Simulation summary

* Fe2Ge (P-62m, hexagonal): r2SCAN magnetic moment per atom 1.48 μ_B/atom
* Sn3Pt4ScBa2 (P-4m2, tetragonal): r2SCAN ωp 3.32 eV, vF,rms 4.71 ×10⁵ m/s, λ × ρ0 22.1 ×10⁻¹⁶ Ω m², lowest Drude plasma frequency 2.12 eV, maximum plasma frequency 3.78 eV, resistivity × MFP along the best axis 17.3 ×10⁻¹⁶ Ω m²
* RuNiMg2Ge2 (Ibam, orthorhombic): r2SCAN shortest Ni–Ge distance 2.43 Å, shortest Ru–Ge distance 2.46 Å, shortest Mg–Ge distance 2.75 Å
* Ga8Mg3 (C2/m, monoclinic): r2SCAN absorptive part of the interband relative permittivity at 0.5 eV 154, absorptive part of the interband relative permittivity at 0.75 eV 89, absorptive part of the interband relative permittivity at 1 eV 74, absorptive part of the interband relative permittivity at 1.25 eV 64, absorptive part of the interband relative permittivity at 1.5 eV 49, absorptive part of the interband relative permittivity at 2 eV 31
* GaPd6Ge (I-42m, tetragonal): r2SCAN ωp 3.89 eV, vF,rms 4.58 ×10⁵ m/s, λ × ρ0 15.3 ×10⁻¹⁶ Ω m², lowest Drude plasma frequency 3.01 eV, maximum plasma frequency 4.26 eV, resistivity × MFP along the best axis 12.6 ×10⁻¹⁶ Ω m²
* Pd3SmS4 (Pm-3n, cubic): r2SCAN absorptive part of the interband relative permittivity at 3 eV 9.4, absorptive part of the interband relative permittivity at 5 eV 8.0
* SnAu2Mg4 (R-3m, rhombohedral): r2SCAN electronic density of states at the Fermi level N(EF) 0.32 per eV per atom
* Zn2Pt3Mn (P4/mmm, tetragonal): r2SCAN ρλ product along the least favorable axis 21.1 ×10⁻¹⁶ Ω m²
* Y2Ba3H2O5 (Imm2, orthorhombic): r2SCAN hull distance 4 meV per atom, cohesive energy 5.48 eV atom⁻¹, density ρ 5.01 g/cc
* PtBi2CaO6 (R3, rhombohedral): r2SCAN V/N 14.2 A^3/atom
* C10H8CaO11Zn (P2/c): r2SCAN+rVV10 effective mass of electrons 2.80 m₀
* Au2SbSe (R-3m): r2SCAN lightness (L*) 86, CIELAB a* -2, CIE b* 2, metric chroma C*ab 3